Computed values

[DFT-HSE06] MgBON (Pca21): total magnetic moment per atom = 0.00 μB per atom